Simulation summary

harmonic transition-state theory on rev-vdW-DF2 run on conversion of adsorbed Rh(CH2CHCH2)3 and adsorbed hydrogen into adsorbed Rh(CH2CHCH2)2 and adsorbed CH3CHCH2 on Rh(100) (remark: this method missed its lab check on barriers; a bond is so stretched that an adsorbate may be little more than its pieces; the saddle is only one stage's, and another may be higher; the barrier may be far too high, as the path may not begin at the reactant's lowest pose; the path may not begin at the reactant's pose; DFT didn't follow the whole path; the saddle is mainly another motion than the bond's breaking) finished: log10 of the forward rate constant in s⁻¹ (200 °C, per site at unit coverages) = 0.6, log10 of the forward rate constant in s⁻¹ (300 °C, per site at unit coverages) = 2.7, log10 of the forward rate constant in s⁻¹ (400 °C, per site at unit coverages) = 4.2
harmonic transition-state theory on optB88-vdW//rev-vdW-DF2 run on CHCHCHCHCCH(ads) → CHCHCCHCCH(ads) + H(ads) on the Ir(100) surface (remark: the same calculation in rev-vdW-DF2 missed its lab check on barriers) finished: log10 of the forward rate constant in s⁻¹ (200 °C) = 6.6, log10 of the forward rate constant in s⁻¹ (300 °C) = 7.8, log10 of the forward rate constant in s⁻¹ (400 °C) = 8.7, log10 of the backward rate constant in s⁻¹ (300 °C, per site at unit coverages) = 6.0
harmonic transition-state theory on RPBE//rev-vdW-DF2 run on surface reaction HCOOH_ads → CHOH_ads + O_ads on Ru(0001) with 2.0 × 10¹⁴ cm⁻² of preadsorbed CH2CHCHCH2, A = 1.02 nm² finished: log10 of the forward rate constant in s⁻¹ (200 °C) = 1.7, log10 of the forward rate constant in s⁻¹ (300 °C) = 3.5, log10 of the forward rate constant in s⁻¹ (400 °C) = 4.8